{"formula": "MgHgZn2S4", "sg": "P3m1", "case": "-2.4% biaxial strain in the (0001) plane", "xc": "HSE06@PBE", "theoretical bandgap [eV]": 1.8}